Computed values

Calculations on CHf₂N [P4/mmm, tetragonal] with DFT (PBE) yield a mass density of 13.07 g/cc, a ⟨dNN⟩ of 2.298 Å, a lattice constant a of 3.254 Å, a unit cell dimension c of 4.597 Å and a ⟨dNN⟩ (Hf site, 6-fold coordination) of 2.300 Å. With SCAN, we obtain for Al₂B₃InN₆ [P3m1, trigonal] a mh* (harmonic average over directions) of 1.116 m_e. Calculations on AsGaIn₂Sb₂ [P3m1, trigonal] (+2% uniaxial strain along [1-100]) with DFT (r2SCAN) yield an elastic strain energy of 2.351 meV per atom and a stress along the uniaxial loading direction (positive for tension) of 1.331 GPa. Calculations on LiNbO3-type MgTiO3 [R3c] with DFT (PBEsol) yield a mass density of 3.929 g/cc, a ⟨dNN⟩ of 1.890 Å, a lattice constant a of 5.068 Å, a unit cell dimension c of 13.70 Å and a ⟨dNN⟩ (Mg site, 6-fold coordination) of 2.093 Å. As measured, MgTiO3 (R3c) has a = 5.077, c = 13.716 Å (LiNbO3-type, quenched from 21 GPa and 1600 °C, measured at ambient pressure, powder X-ray diffraction). As measured, MgTiO3 (hexagonal, R-3) has a density of 4 g/cm³ (approximate). Calculations on zinc telluride (+3% uniaxial strain along [110]) with DFT (PBE) (remark: doubtful) yield an ε(0) of 12.5. In the lab, unstrained ZnTe (zincblende, F-43m) shows a static permittivity of 10.1 (single crystal). Calculations on zinc arsenide [Pn3̄m, cubic] (on the lattice of Zn3P2) with DFT (r2SCAN) yield a D(E) averaged from about 0.2 eV below to about 0.2 eV above EF of 0.107 states/eV per atom. Calculations on BiScSTe2 [R3m] with r2SCAN+D3(BJ) yield a mean atomic volume of 29.1 Å³ per atom. Calculations on SSeSnZn [P3m1, trigonal] with DFT (PBE) yield a mass density of 4.277 g/cc, a ⟨dNN⟩ of 2.524 Å, a lattice constant a of 4.025 Å, a unit cell dimension c of 8.167 Å and a ⟨dNN⟩ (Sn site, 4-fold coordination) of 2.911 Å.